* orthorhombic NiPd3Sb2 (nickel palladium antimonide) in Ibam: r2SCAN meta-GGA calculated band gap Eg 0.00 eV